magnesium mercury zinc sulfide (MgHg₂Zn₃S₆) (space group P3m1), under 2 GPa pressure | DFT-r2SCAN | lowest zone-centre optic mode frequency (negative when imaginary): 18.35 1/cm
BaZrPt (space group P4/nmm) | BLYP | calculated E_gap: 0.0 eV
Pd-In compound Pd₃In₂ (space group I4/mmm) | optB88-vdW | calculated E_gap: 0.0 eV
Zn₂Cd₄SeTe₅ (space group P3m1), biaxially strained by -3% in the (0001) plane | GLLB-SC | calculated minimum direct band gap: 0.984 eV
NaLiBe2As2 (space group P-3m1) | optB86b-vdW | hole conductivity effective mass (directional harmonic mean): 0.357 m_e
ZrSHCl (space group R3m) | r2SCAN+rVV10 (remark: doubtful: it includes the strain energy of another functional's geometry) | formation enthalpy: -1.6 eV atom⁻¹
Na₂HgCl₂Br₂ (space group C2) | DFT-r2SCAN (remark: doubtful) | hole conductivity effective mass (directional harmonic mean): 1.097 m_e
calcium magnesium nitride (Ca₂MgN₂) (space group C2/m) | DFT-r2SCAN (remark: without LO-TO splitting) | highest optical phonon frequency at Γ: 572 1/cm
SbGeSi₆ (space group R3) | vdW-DF | D(E) averaged from about 0.2 eV below to about 0.2 eV above E_F: 0.318 states/eV per atom
C₂ClNO (space group P1̄), under 3 GPa pressure | r2SCAN+D3(BJ) | calculated E_gap: 3.2 eV
Mg-Cu-Zn compound MgCuZn (space group Pm) | DFT-HSE06 | calculated E_gap: 0.0 eV
yttrium nickel zinc silicide (Y₂NiZnSi₂) (space group Pmm2), under 7.5 GPa pressure | DFT-PBEsol (remark: doubtful: it relaxed to a cell whose proportions differ from the given one's by over 8%) | D(E) averaged from about 0.2 eV below to about 0.2 eV above E_F: 0.497 states/eV per atom